DFT results

According to hybrid DFT (HSE06), NbAg2Au intermetallic (space group I4/mmm) has a DOS within ~0.2 eV of E_F of 0.403 states/eV per atom and an average v_F of 4.526 10⁵ m/s.
According to DFT-PBEsol, AlPS2Se2 (space group P1) (remark: doubtful) has a direction-averaged hole mass m_h (harmonic mean) of 0.813 m_0.
According to SG4, SrPdCuGe2 (strontium palladium copper germanide) (space group I-4m2) (at 12 GPa) has a DOS within ~0.2 eV of E_F of 0.455 states/eV per atom.
At the LDA (VWN) level, hexagonal NbB2 shows a DOS within ~0.4 eV of E_F of 0.347 states/eV per atom.
According to r2SCAN+rVV10, PtSBr2 (space group P21/m) (-1% biaxial strain in the (100) plane) has a strain energy per atom of 1.047 meV/atom and a mean biaxial stress (tension positive) of -0.686 GPa.
According to LAK, InAl2BSb4 (space group Amm2) has a DOS within ~0.2 eV of E_F of 0.027 states/eV per atom.
According to DFT-PBEsol, HfNbIr4Zn2 (space group P4/mmm) has a lowest optical phonon frequency at Γ (imaginary shown as negative) of 88.13 cm^-1, a phonon-limited basal-plane resistivity at 300 K of 20.80 μΩ-cm, a c-axis ρ_e-ph at 300 K of 4.190 μΩ-cm, a λ_ep of 0.230 and an electronic mean free path at T = 300 K of 14.20 nm.
At the DFT (r2SCAN) level, V3Mo2 intermetallic (space group Fmmm) shows a cell parameter a of 4.314 angstrom, a b-axis lattice constant of 4.311 angstrom, a c of 15.13 angstrom, a crystallographic density D_x of 8.135 g/cm³, an average nearest-neighbor distance of 2.626 angstrom and a mean Mo–neighbor distance (8 nearest neighbors) of 2.634 angstrom.
According to DFT (LDA), MgY2O4 (space group Fd-3m) has an average high-frequency dielectric constant of 3.747, an orientationally averaged refractive index in the long-wavelength limit of 1.936 and an optical birefringence (extraordinary minus ordinary) of 0.000.
At the DFT (r2SCAN) level, Ti4IrZn (space group P4/mmm) (remark: without LO-TO splitting) shows a highest Γ-point phonon frequency of 338 cm^-1.
According to PET-MAD-S 1.6 (machine-learned potential), Ca3SiO (space group Imma) (+2% biaxial strain in the (001) plane, other dimensions held) (remark: without LO-TO splitting) has a highest Γ-point phonon frequency of 379 cm^-1.
According to r2SCAN+rVV10, Hf2SnPtTe8 (hafnium tin platinum telluride) (space group P3m1) has a formation energy of -0.63 eV per atom.